DFT results

[PBEsol] Nb2Cu3O8 (P-1), ruthenium-for-copper substitution (site 1 of 2), 1 of 6 replaced (remark: not the ground state; doubtful: the moment doesn't fit the electron count, so bands are partly filled on this k-mesh): average DOS within approximately ±0.4 eV of the Fermi level = 0.439 states/eV per atom, spin polarization near E_F = -25.75 %, net spin magnetic moment per cell = 4.221 μB, largest on-site spin moment = 0.976 μB
[r2SCAN] (11-20) chromium aluminum carbide surface (R-3m), film thickness 8.4 Å: vacuum work function = 3.96 eV
[N12] Fe6BSi2 (P31m), neutral iron-site vacancy (13-fold site), 27-atom supercell: average DOS within approximately ±0.4 eV of the Fermi level = 0.789 states/eV per atom, spin polarization near E_F = -37.31 %, net spin magnetic moment per cell = 32.41 μB, largest on-site spin moment = 2.109 μB
[optB88-vdW] PtSn2Se6 (P-31m), two-dimensional (2D) nanosheet, 4-layer: VBM depth below vacuum = 5.83 eV
[PET-MAD-S 1.6 (machine-learned potential)] (010) InCuAg4 surface (Amm2), film thickness 5.9 Å: surface energy = 0.86 J m-2
[HSE06] (11-20) CuLiNaF6 surface (P312), film thickness 10.1 Å (remark: doubtful: it includes the strain energy of another functional's geometry): surface energy = -0.02 J m-2
[MACE-MPA-0 (machine-learned potential)] Sc3RuGa2Al3 (P-62m): elastic stiffness coefficient c44 = 74.80 GPa, VRH Poisson's ratio = 0.240, v_L (polycrystal) = 5.867 km/s, polycrystalline transverse sound velocity = 3.432 km/s, Θ_D (elastic) = 435.0 K
[LDA] rock-salt InAs (Fm-3m), Pt substituting for In, 1 in 16 (remark: doubtful: it includes the strain energy of another functional's geometry): substitutional energy = -0.65 eV
[HSE12] (11-20) ruthenium trioxide surface (P6322), film thickness 9.4 Å (remark: doubtful: it includes the strain energy of another functional's geometry): surface energy = 0.03 J m-2
[BEEF-vdW] (11-20) AuBaO2 surface (R-3m), film thickness 6.3 Å: average DOS within approximately ±0.2 eV of the Fermi level = 1.742 states/eV per atom
[r2SCAN] K2Sc2Bi2Se (I4/mmm), neutral Se vacancy, 35-atom cell: average DOS within approximately ±0.4 eV of the Fermi level = 0.285 states/eV per atom
[HISS] CoRu2Mo (P-6m2): average DOS within approximately ±0.2 eV of the Fermi level = 0.606 states/eV per atom, spin polarization near E_F = -29.73 %